Simulation summary

- orthorhombic B2 Fe5 Zn2 in Cmce: DFT (r2SCAN) enthalpy of formation -0.05 eV per atom
- Ba6Ga2O in P21/c: DFT (r2SCAN) Ba 5p orbital occupancy per atom 5.9, E_F-referenced center of mass of the occupied Ba 5p partial DOS -14.18 eV, Ga 4s orbital occupancy per atom 1.7, E_F-referenced center of mass of the occupied Ga 4s partial DOS -5.25 eV, Ga 4p orbital occupancy per atom 3.3, E_F-referenced center of mass of the occupied Ga 4p partial DOS -0.58 eV
- tetragonal In2 Ti1 Zr1 in P4/mmm: DFT (r2SCAN) electric field gradient V_zz at Zr 3.59 ×10²¹ V/m², η_Q(Zr) 0.01, magnitude of the Zr quadrupole coupling constant 15.3 MHz, frequency of the uppermost Zr NQR line 4.58 MHz, electric field gradient V_zz at Ti 2.32 ×10²¹ V/m², η_Q(Ti) 0.16
- monoclinic Cu1 Ga1 La1 in C2/m: DFT (r2SCAN) distance between nearest gallium atoms 2.55 Å, d_NN(Cu–Ga) 2.57 Å, d_NN(La–Cu) 3.04 Å